| crystal | space group | case | experiment | functional | remark | surface formation energy [J/m2] |
|---|---|---|---|---|---|---|
| trigonal SnIn₆Ba₂ | P3̄m1, #164 | (101̄0) slab, 11.7 Å film | - | PBEsol | - | 0.50 |
| orthorhombic AuFrSe | Cmcm, #63 | (100) slab, 14.6 Å film | - | PET-MAD-S 1.6 (machine-learned potential) | - | 0.20 |
| tetragonal Ir₂Sc₃Mg | P4/mmm, #123 | (110) slab, 8.8 Å film | - | HSE06 | doubtful: it includes the strain energy of another functional's geometry | 1.56 |
| orthorhombic AlGa₂PtLa | Imm2, #44 | (100) slab, 12.8 Å film | - | BEEF-vdW | doubtful: it includes the strain energy of another functional's geometry | 1.18 |
| tetragonal Sn₂BeMgAs₄ | I4̄, #82 | (100) slab, 8.7 Å film | - | PBEsol | - | 0.79 |
| trigonal VTi₃C₂P₂ | P3m1, #156 | (112̄0) slab, 6.2 Å film | - | r2SCAN | - | 2.44 |
| MgZn2Al2 | I4/mmm | (100) surface, 9.7 Å film | - | HSEsol | doubtful: it includes the strain energy of another functional's geometry | 1.14 |
| InAl2B2As5 | Cm | (010) surface, 3.8 Å film | - | PBEsol | - | 0.58 |
| monoclinic GaZn₂Ag₈ | C2/m, #12 | (110) slab, 7.8 Å film | - | PBEsol | - | 1.18 |
| orthorhombic Ru₆ZrHf₅ | Cmmm, #65 | (010) slab, 6.8 Å film | - | PET-OMat-S (machine-learned potential) | - | 2.21 |
| Rh2O3(II)-type Fe2O3 | Pbcn | (100) surface, 10.3 Å film | Fe2O3 (haematite, R-3c): mean surface energy 1.357 J/m² (surface free energy in vacuo) | r2SCAN | - | 0.96 |
| trigonal NaKPH | P3m1, #156 | (112̄0) slab, 7.4 Å film | - | TM | doubtful: it includes the strain energy of another functional's geometry | 0.43 |
| Pd2Ag7 | P-31m | (10-10) surface, 4.3 Å film | - | LDA | doubtful: it includes the strain energy of another functional's geometry | 1.75 |
| TaNb2Mo5 | I4/mmm | (100) surface, 6.7 Å film | - | r2SCAN | - | 2.99 |
| monoclinic NiCo₄ | C2/m, #12 | (100) slab, 10.6 Å film | - | PBEsol+SOC | - | 2.83 |
| rhombohedral vanadium(II) oxide | R3̄m, #166 | (112̄0) slab, 5.3 Å film | - | PBEsol | doubtful | 1.46 |
| monoclinic Nb₅Ta₆ | C2/m, #12 | (100) slab, 17.6 Å film | - | PBEsol | - | 2.78 |
| orthorhombic Al₃Ir | Cmcm, #63 | (001) slab, 4.2 Å film | - | PBEsol | - | 1.96 |
| tetragonal Zn₃Pt | I4/mmm, #139 | (100) slab, 5.6 Å film | - | r²SCAN+SOC | doubtful: it includes the strain energy of another functional's geometry | 1.49 |
| BaPd2InGe | P4/nmm | (100) surface, 4.5 Å film | - | r²SCAN+D3(BJ)-ATM | - | 0.87 |
| tetragonal Ag₈Au | I4/mmm, #139 | (110) slab, 12.2 Å film | - | r2SCAN | - | 1.05 |
| trigonal Nb₃TiC₂As₂ | P3m1, #156 | (112̄0) slab, 4.9 Å film | - | HSE06 | doubtful: it includes the strain energy of another functional's geometry | 2.39 |
| TiMn2Sb | Fm-3m | (110) surface, 8.5 Å film | - | PBEsol | doubtful | 1.92 |
| ZrNiAuAl | P-3m1 | (10-10) surface, 7.4 Å film | - | EAM (force field) | - | 1.48 |